First-principles data

isolated Ni⁰–Os⁰ atom pair, lowest electronic state found, relative to the separated-atom limit; scalar-relativistic Hartree-Fock (remark: not checked against measurements; lacks spin-orbit coupling, which matters here); interaction energy (1.6 Å apart): 11.80 eV; interaction energy (1.8 Å apart): 5.213 eV; interaction energy (2 Å apart): 2.226 eV
an isolated pair of neutral H and Ne atoms, lowest electronic state found, relative to the separate atoms; scalar-relativistic ωB97M-V (remark: not checked against measurements); interaction energy (0.25 Å apart): 168.4 eV; interaction energy (0.3 Å apart): 109.6 eV; interaction energy (0.35 Å apart): 73.25 eV; interaction energy (0.4 Å apart): 50.13 eV; interaction energy (0.45 Å apart): 35.08 eV; interaction energy (0.5 Å apart): 25.14 eV
isolated Mo⁰–Sb⁰ atom pair, lowest electronic state found, relative to the separated-atom limit; scalar-relativistic r²SCAN (remark: not checked against measurements); interaction energy (0.8 Å apart): 608.3 eV; interaction energy (0.9 Å apart): 379.7 eV; interaction energy (1 Å apart): 247.4 eV; interaction energy (1.1 Å apart): 164.7 eV; interaction energy (1.2 Å apart): 110.6 eV; interaction energy (1.3 Å apart): 74.51 eV
isolated Ru⁰–Ir⁰ atom pair, lowest electronic state found, relative to the separated-atom limit; scalar-relativistic MP2 (remark: not checked against measurements); interaction energy (0.4 Å apart): 7681.4 eV; interaction energy (1 Å apart): 241.2 eV